According to PET-OMat-S (machine-learned potential), Nb1 Pt12 Sb2 Zr1 (space group No. 139) has a volume of 16.7 Å³/atom.